r²SCAN+rVV10 on rev-vdW-DF2 geometries predicts that an ordered monolayer of the phosphonic acid C12H11O3P (R-PO(OH)2 → RPO3H* + ½ H2, R = biphenyl-4-yl) on clean Ir(111) (packing density 4.49 molecules/nm², 2 per supercell) (remark: not checked against measurements; a thicker slab probably binds a little more strongly) has a reaction energy per molecule relative to the uncoated surface and gas-phase molecules (negative = favorable) of -2.18 eV.
optB88-vdW on rev-vdW-DF2 geometries predicts that an ordered monolayer of C6H6O (R-OH → RO* + ½ H2, R = phenyl) on clean Cu(100) (packing density 3.94 molecules/nm², 2 per supercell) (remark: not checked against measurements) has a reaction energy per molecule relative to the uncoated surface and gas-phase molecules (negative = favorable) of -0.99 eV.
rev-vdW-DF2 gives an ordered monolayer of the sulfonic acid C10H5F17O3S (R-SO3H → RSO3* + H*, R = 1H,1H,2H,2H-perfluorodecyl, H* on a surface anion) on clean h-La2O3(0001) surface (packing density 2.49 molecules/nm², 1 per supercell) (remark: not checked against measurements; includes a rearrangement of the surface) a reaction energy per molecule relative to the uncoated surface and gas-phase molecules (negative = favorable) of -3.23 eV and a SAM formation energy per area vs the unfunctionalized surface and gas-phase precursor (favorable when negative) of -8.1 eV/nm².
rev-vdW-DF2 predicts that an ordered monolayer of the alcohol C12H26O (R-OH → RO* + ½ H2, R = dodecyl) on clean RuAl(110) (packing density 3.99 molecules/nm², 1 per supercell) (remark: not checked against measurements; r2SCAN+rVV10's magnetism here may be an artefact) has a reaction energy per molecule relative to the uncoated surface and gas-phase molecules (negative = favorable) of -2.03 eV, a SAM formation energy per area vs the unfunctionalized surface and gas-phase precursor (favorable when negative) of -8.1 eV/nm² and a work function of the bare surface of 4.95 eV.